Computed values

## Al in place of one Si atom in the top plane of the Ni/Si-terminated NiSi(010) surface, axes b < a < c
BEEF-vdW on rescaled rev-vdW-DF2 geometries results
remark: the same calculation in rev-vdW-DF2 missed its lab check on pure metals
substitution energy (Al taken from solid Al, Si returned to solid Si): -0.23 eV
segregation energy (from the like site 5.0 Å deep, negative if this site is favored): -0.18 eV

## Cl-doped Mo(111) (one substitutional dopant, site 2.5 Å below the surface)
rev-vdW-DF2 results
remark: this method missed its lab check on pure metals
substitution energy (Cl taken from gaseous HCl minus ½ H2, Mo returned to solid Mo): 3.92 eV
segregation energy (from the like site 5.2 Å deep, negative if this site is favored): 0.06 eV

## NbSi$_2$(10-12) slab with one Ti atom substituted at the Nb site 3.3 Å below its Si-terminated surface
RPBE on rescaled rev-vdW-DF2 geometries results
remark: the same calculation in rev-vdW-DF2 missed its lab check on pure metals
substitution energy (Ti taken from solid Ti, Nb returned to solid Nb): 0.01 eV
segregation energy (from the like site 4.1 Å deep, negative if this site is favored): -0.11 eV

## germanium incorporated at one Si lattice site 1.4 Å beneath the NiSi$_2$(111) surface (Si-terminated)
RPBE on rescaled rev-vdW-DF2 geometries results
remark: the same calculation in rev-vdW-DF2 missed its lab check on pure metals
substitution energy (Ge taken from solid Ge, Si returned to solid Si): 0.58 eV
segregation energy (from the like site 4.6 Å deep, negative if this site is favored): 0.13 eV

## hexagonal MoSi$_2$(10-11) surface (Si-terminated) containing one N-on-Mo point defect at a depth of 1.2 Å, optimized geometry has N off its nominal site
rev-vdW-DF2 results
remark: this method missed its lab check on pure metals
substitution energy (N taken from gaseous NH3 minus 3/2 H2, Mo returned to solid Mo): 1.65 eV
segregation energy (from the like site 4.6 Å deep, negative if this site is favored): -2.60 eV

## W in place of one N atom in the top plane of the N-terminated ε-TaN(10-11) surface, optimized geometry has W off its nominal site
r2SCAN+rVV10 on rescaled rev-vdW-DF2 geometries results
remark: the same calculation in rev-vdW-DF2 missed its lab check on pure metals
substitution energy (W taken from solid W, N returned to gaseous NH3 minus 3/2 H2): 4.88 eV

## Al in place of one Ir atom 2.3 Å below the Al/Ir-terminated IrAl(110) surface
RPBE on rescaled rev-vdW-DF2 geometries results
remark: the same calculation in rev-vdW-DF2 missed its lab check on pure metals
substitution energy (Al taken from solid Al, Ir returned to solid Ir): 1.11 eV
segregation energy (from the like site 4.4 Å deep, negative if this site is favored): -0.69 eV

## Si/Ti-terminated TiSi(210) with one Ti atom 0.4 Å below the surface replaced by O, axes b < c < a, O relaxes off the site
rev-vdW-DF2 results
remark: this method missed its lab check on pure metals; metastable, as the impurity lies over 1 eV lower away from the site
substitution energy (O taken from gaseous H2O minus H2, Ti returned to solid Ti): 1.68 eV
segregation energy (from the like site 5.1 Å deep, negative if this site is favored): -1.48 eV

## bromine incorporated at one Al lattice site 2.8 Å beneath the RuAl(100) surface (Al-terminated)
BEEF-vdW on rescaled rev-vdW-DF2 geometries results
remark: the same calculation in rev-vdW-DF2 missed its lab check on pure metals
substitution energy (Br taken from gaseous HBr minus ½ H2, Al returned to solid Al): 4.79 eV
segregation energy (from the like site 5.8 Å deep, negative if this site is favored): 0.03 eV

## single Cu-for-Pt substitution in the uppermost atomic plane of Pt(111)
r2SCAN+rVV10 on rescaled rev-vdW-DF2 geometries results
remark: the same calculation in rev-vdW-DF2 missed its lab check on pure metals
substitution energy (Cu taken from solid Cu, Pt returned to solid Pt): -0.15 eV
segregation energy (from the like site 4.6 Å deep, negative if this site is favored): 0.47 eV

## Cu atom occupying an Mo site in amorphous Mo$_2$C, arithmetic mean over sites
DFT-r2SCAN results
remark: not checked against measurements; a learned potential made the glass
substitution energy (against bulk Cu and bulk Mo): 0.83 eV

## single Mn-for-Al substitution in the uppermost atomic plane of Al(111)
r2SCAN+rVV10 on rescaled rev-vdW-DF2 geometries results
remark: the same calculation in rev-vdW-DF2 missed its lab check on pure metals
substitution energy (Mn taken from a free Mn atom, Al returned to solid Al): -3.74 eV
segregation energy (from the like site 4.7 Å deep, negative if this site is favored): 0.24 eV

## substitutional Ga (Ru site, 4.2 Å deep) in Ru/Si-terminated RuSi(110) (CsCl prototype)
r2SCAN+rVV10 on rescaled rev-vdW-DF2 geometries results
remark: the same calculation in rev-vdW-DF2 missed its lab check on pure metals
substitution energy (Ga taken from gaseous GaH3 minus 3/2 H2, Ru returned to solid Ru): 2.02 eV

## ZrSi$_2$(021) slab with one I atom substituted at the Zr site 4.3 Å below its Si-terminated surface, axes c < a < b, I relaxes off the site
r2SCAN+rVV10 on rescaled rev-vdW-DF2 geometries results
remark: the same calculation in rev-vdW-DF2 missed its lab check on pure metals
substitution energy (I taken from gaseous HI minus ½ H2, Zr returned to solid Zr): 6.83 eV

## Mo$_3$Si(110) slab with one S atom substituted at the Mo site 0.6 Å below its Si-terminated surface, optimized geometry has S off its nominal site
rev-vdW-DF2 results
remark: this method missed its lab check on pure metals; metastable, as the impurity lies lower away from the site
substitution energy (S taken from gaseous H2S minus H2, Mo returned to solid Mo): 0.73 eV
segregation energy (from the like site 4.1 Å deep, negative if this site is favored): -0.79 eV

## O in place of one Ti atom 2.2 Å below the TiN(100) surface, optimized geometry has O off its nominal site
r2SCAN+rVV10 on rescaled rev-vdW-DF2 geometries results
remark: the same calculation in rev-vdW-DF2 missed its lab check on pure metals; run without spin, though it may be magnetic
substitution energy (O taken from gaseous H2O minus H2, Ti returned to solid Ti): 5.18 eV